Computed values

| Compound | Space group | Method | Result |
|---|---|---|---|
| AlInSc₂N₄ | Cm, No. 8 | GW (G0W0@PBEsol) | calculated Eg^dir 2.671 eV |
| Ga2AlP2Sb | P3m1 | PBEsol | B0 70 GPa |